DFT results

* rhombohedral IrNiGe2Si2 (R-3m, No. 166), neutral Ni vacancy (VNi), 24-atom cell: hybrid DFT (HSE06) density of electronic states g(E) within roughly 0.4 eV on either side of the Fermi level 0.225 states/eV per atom
* rhombohedral ZrTi6Ge4(0001) surface (R-3m, No. 166), 7.0 Å film: HSE12s computed Eg 0.00 eV
* tetragonal WPt4Cu3(100) surface (I4/mmm, No. 139), 9.7 Å film: DFT-PBEsol γ_surf 2.41 J/m²
* monoclinic Pd3Au2SnAs2 (Cm, No. 8): PET-MAD-S 1.6 (machine-learned potential) (remark: doubtful: it relaxed to a cell whose proportions differ from the given one's by over 8%) heat of formation -0.18 eV atom⁻¹
* BiSb2Te4 (R-3m): DFT (LDA) (remark: without LO-TO splitting) ω_max(Γ) 139 cm-1
* VS (P-6m2): optB86b-vdW density of electronic states g(E) within roughly 0.4 eV on either side of the Fermi level 0.727 states/eV per atom
* BaMg2Ga6 (Immm), K substituting for Ba, 1 in 4: r2SCAN+D3(BJ)-ATM density of electronic states g(E) within roughly 0.4 eV on either side of the Fermi level 0.307 states/eV per atom
* rhombohedral Cs3Rb2CuBiSb (R3m, No. 160): BLYP conduction-band effective mass 0.14 m_e
* gallium-III(110) surface (I4/mmm, No. 139), 10.0 Å film: PBEsol+D3 (remark: doubtful: it includes the strain energy of another functional's geometry) γ_surf 0.96 J/m² [experimental value: Ga (Cmce): mean surface energy 0.77 J/m² (293 K)]
* tetragonal Ca2Pd4Ga3Si (P-4m2, No. 115): DFT (r2SCAN) heat of formation -0.74 eV atom⁻¹
* cubic aluminum (Al) (P4132, No. 213): optB86b-vdW (remark: doubtful) density of electronic states g(E) within roughly 0.4 eV on either side of the Fermi level 0.389 states/eV per atom
* wurtzite zinc telluride, Si-for-Te substitution (SiTe), 1 in 18: DFT (r2SCAN) a 4.277 Å, c lattice constant 7.102 Å, ⟨dNN⟩ (dopant site, 4-fold coordination) 2.403 Å, per-atom volume change ΔV/V0 -1.620 %